First-principles data

DFT (r2SCAN) predicts that Cs3VO(CO3)(O2)2 in No. 8 has an ε∞ of 2.66, an ε_ionic of 4.39, a refractive index of 1.63, a refractive index anisotropy (Δn) of 0.011, a normal-incidence reflectance below the band gap of 0.057 and an electronic polarisability of 21.0 Å³ per formula unit.
hybrid DFT (HSE06) gives La5Gd3O12 in P1 an ε∞ of 3.74, a refractive index of 1.93, a refractive index anisotropy (Δn) of 0.003, a normal-incidence reflectance below the band gap of 0.101 and an electronic polarisability of 39.6 Å³ per formula unit.
hybrid DFT (HSE06) gives CaZnO2 in No. 152 an ε∞ of 3.37, a refractive index of 1.84, a refractive index anisotropy (Δn) of 0.005, a normal-incidence reflectance below the band gap of 0.087 and an electronic polarisability of 5.79 Å³ per formula unit.
hybrid DFT (HSE06) predicts that Bi2FeGaO6 in No. 8 has an ε∞ of 5.22, a refractive index of 2.29, a refractive index anisotropy (Δn) of 0.180, a normal-incidence reflectance below the band gap of 0.153 and an electronic polarisability of 18.6 Å³ per formula unit.
r2SCAN+U and HSE06 predicts that USiO4 in I41/amd has an ε∞ of 3.81, an ε_ionic of 9.04, a refractive index of 1.95, a refractive index anisotropy (Δn) of 0.004, a normal-incidence reflectance below the band gap of 0.104 and an electronic polarisability of 8.87 Å³ per formula unit. Experiment gives it a refractive index of 1.83 (coffinite, at 589 nm, average index, synthetic).
r2SCAN and HSE06 gives NdMnPO in No. 129 an ε∞ of 7.75, an ε_ionic of 10.9, a refractive index of 2.78, a refractive index anisotropy (Δn) of 0.448, a normal-incidence reflectance below the band gap of 0.222 and an electronic polarisability of 11.6 Å³ per formula unit.
DFT (r2SCAN) predicts that SrMgP2O7 (strontium magnesium pyrophosphate) in No. 14 has an ε∞ of 2.57, an ε_ionic of 4.44, a refractive index of 1.60, a refractive index anisotropy (Δn) of 0.008, a normal-incidence reflectance below the band gap of 0.054 and an electronic polarisability of 11.5 Å³ per formula unit.
hybrid DFT (HSE06) predicts that TiVO3 in R3c has an ε∞ of 9.47, a refractive index of 3.08, a refractive index anisotropy (Δn) of 0.063, a normal-incidence reflectance below the band gap of 0.259 and an electronic polarisability of 9.17 Å³ per formula unit.
r2SCAN and r2SCAN+rVV10 gives WO2F2 in Pmc21 (remark: has imaginary modes) an ε∞ of 2.64, an ε_ionic of 2.96, a refractive index of 1.62, a refractive index anisotropy (Δn) of 0.360, a normal-incidence reflectance below the band gap of 0.057 and an electronic polarisability of 8.09 Å³ per formula unit.
hybrid DFT (HSE06) predicts that Li4WO5 in No. 2 has an ε∞ of 3.57, a refractive index of 1.89, a refractive index anisotropy (Δn) of 0.087, a normal-incidence reflectance below the band gap of 0.095 and an electronic polarisability of 9.75 Å³ per formula unit.
hybrid DFT (HSE06) gives Gd3FeAlS7 in P63 an ε∞ of 6.42, a refractive index of 2.53, a refractive index anisotropy (Δn) of 0.018, a normal-incidence reflectance below the band gap of 0.189 and an electronic polarisability of 38.6 Å³ per formula unit.
r2SCAN and r2SCAN+rVV10 predicts that CsTmS2 in No. 166 has an ε∞ of 4.66, an ε_ionic of 6.69, a refractive index of 2.16, a refractive index anisotropy (Δn) of 0.117, a normal-incidence reflectance below the band gap of 0.135 and an electronic polarisability of 14.5 Å³ per formula unit.
r2SCAN and r2SCAN+rVV10 gives SnS2 in R-3m an ε∞ of 5.57, an ε_ionic of 5.51, a refractive index of 2.36, a refractive index anisotropy (Δn) of 0.702, a normal-incidence reflectance below the band gap of 0.164 and an electronic polarisability of 11.1 Å³ per formula unit. In experiments on SnS2 (CdI2 type, P-3m1), the size of the birefringence is 0.69 (single crystal, at 690 nm). In experiments on SnS2 (P-3m1), the electronic permittivity is 5.7 (along c, infrared reflectivity) and the refractive index is 2.16 (along c).
hybrid DFT (HSE06) gives CaInVF6 in P312 an ε∞ of 2.41, a refractive index of 1.55, a refractive index anisotropy (Δn) of 0.015, a normal-incidence reflectance below the band gap of 0.047 and an electronic polarisability of 12.2 Å³ per formula unit.
hybrid DFT (HSE06) predicts that Na5Sm4Si4O16F in No. 82 has an ε∞ of 2.90, a refractive index of 1.70, a refractive index anisotropy (Δn) of 0.010, a normal-incidence reflectance below the band gap of 0.067 and an electronic polarisability of 34.9 Å³ per formula unit.
hybrid DFT (HSE06) predicts that AgIn(BF4)2 in No. 147 has an ε∞ of 2.17, a refractive index of 1.47, a refractive index anisotropy (Δn) of 0.007, a normal-incidence reflectance below the band gap of 0.036 and an electronic polarisability of 12.0 Å³ per formula unit.